Computed values

We ran PET-OMat-S (machine-learned potential) on HfTiCSb [P$\bar{6}$m2] and found that its formation energy is -0.73 eV/atom.
When LiAuO$_2$ [Cmcm] is calculated with AK13, the electron effective mass is 1.35 m_e.
When Ba$_2$Bi$_2$O$_5$ [P4/mmm] is calculated with SCAN+rVV10, the volume is 17.8 Å³/atom.
When Zr2N2Se [P63/mmc] (+1% biaxial strain in the (0001) plane) is calculated with hybrid DFT (HSE06), the volume is 15.3 Å³/atom.